At the DFT-PBEsol level, vanadium at the scandium position (next to 3 Se) in scandium cobalt selenide (Sc7Co2Se2) (space group #44) (1 out of 21) shows a DOS within ~0.4 eV of EF of 0.807 states/eV per atom, a spin polarization ratio near the Fermi energy of -4.33 %, a total spin magnetic moment of the cell of 0.561 μ_B and a maximum spin magnetic moment on a single atom of 1.534 μ_B.

According to r²SCAN-L, HfAuAl (space group P-6m2) has a DOS within ~0.2 eV of EF of 0.469 states/eV per atom and an average band velocity magnitude at EF of 5.199 10⁵ m/s.

At the DFT-r2SCAN level, an As_{Te} center in AgCu2SbTe4 (space group #121) (1 out of 20) shows a DOS within ~0.4 eV of EF of 0.327 states/eV per atom.

At the HISS level, Sr3In7Ga4 intermetallic (space group #2) shows a DOS within ~0.4 eV of EF of 0.287 states/eV per atom.

At the DFT-PBEsol level, a S_{O} center (site 1 of 2) in YGe2TaO8 (space group #119) (12.5% S-doped) shows a lattice parameter c of 6.348 Å, a d_avg (doped site to nearest atom) of 2.090 Å and a change in cell volume per atom of 9.872 %.

According to MACE-MPA-0 (machine-learned potential), a Ni_{Cu} center in AgCu4Bi intermetallic (space group #216) (1 out of 16) has an energy of substitution of 0.08 eV.

At the DFT (LDA) level, the (110) surface of PbCO2Cl (space group C2/m) (4.1 Å film) shows a calculated Eg of 3.09 eV.

At the HISS level, the (100) surface of Ga5P2AsSb2 (space group Imm2) (8.1 Å film) shows a calculated smallest valence-to-conduction band gap at the same k-point of 1.439 eV.

At the DFT-PBEsol level, a Sb_{Si}^{0} center in Ni9Si2Sb (space group #123) (48-atom simulation cell) (remark: doubtful: the average over energy may be far from the value at the Fermi level itself, and can even change the other way) shows a DOS within ~0.4 eV of EF of 0.591 states/eV per atom.

At the DFT-HSE06 level, MgZnGe4O10 (space group #5) shows a mean atomic volume of 11.3 Å3/atom.

At the vdW-DF3-opt1 level, Ca2MgRh3 (space group P63/mmc) shows a DOS within ~0.4 eV of EF of 0.877 states/eV per atom.

At the DFT (LDA) level, the (001) surface of Ti2Rh3 intermetallic (space group #139) (22.4 Å slab) shows a DOS within ~0.2 eV of EF of 0.700 states/eV per atom.

According to PET-MAD-S 1.6 (machine-learned potential), Fr2MgSeS (space group #46) has a bulk modulus of 22 GPa.

At the DFT-r2SCAN level, Zn substituting for In in Ca3Pt8In (space group R3m) (1 in 4) shows an energy of substitution of 0.54 eV.

At the DFT-PBEsol level, cadmium manganese niobium oxide (Cd2MnNbO6) (space group #5) (remark: not the ground state) shows a shear sound speed (polycrystalline) of 3.177 km/s and a Debye temperature (elastic) of 468.2 K.

At the DFT-r2SCAN level, the (001) surface of NbPtAu intermetallic (space group #63) (6.9 Å slab) shows a surface formation energy of 1.97 J/m^2.

According to DFT-PBEsol, SrYAu2Zn2 intermetallic (space group #164) has a bulk modulus of 64 GPa.

According to HISS, a (0001) film of ScZr3In3 (about 12 Å thick (on the ordered crystal's own axes), with Ga for the outermost In) (remark: doubtful: this k-mesh is coarse for a metal) has an E_vac − EF of 3.84 eV.

At the MS-B86bl level, titanium tungsten boride (TiWB2) (space group #38) shows a DOS within ~0.4 eV of EF of 0.215 states/eV per atom.

At the PET-MAD-S 1.6 (machine-learned potential) level, La2RhAs2 (space group P63/mmc) shows a Voigt–Reuss–Hill shear modulus of 23.53 GPa, a Hill-averaged Young's modulus of 64.10 GPa, an elastic stiffness c11 of 106.0 GPa, an elastic stiffness c12 of 74.67 GPa, an elastic stiffness c13 of 63.34 GPa and an elastic stiffness c33 of 90.47 GPa.

According to HSE12s, a neutral Y vacancy in Y2CoNiB2N2 (space group P-4m2) (32-atom cell) has a DOS within ~0.4 eV of EF of 0.181 states/eV per atom.

According to DFT-HSE06, the (11-20) surface of silver orthotellurate (space group #148) (10.3 Å slab) has a conduction band minimum below the vacuum level of 4.34 eV.

According to DFT-PBEsol, ordered AlAs0.4Sb0.6 (space group #160) (remark: without LO-TO splitting) has a top zone-centre optical mode of 360 cm⁻¹.

At the PBEsol+D3 level, a V_{Na}^{0} center in NaLi2LaBi2 intermetallic (space group #12) (vs. pure elements, 24 atoms/cell) (remark: doubtful: it includes the strain energy of another functional's geometry) shows an E_form of 1.33 eV.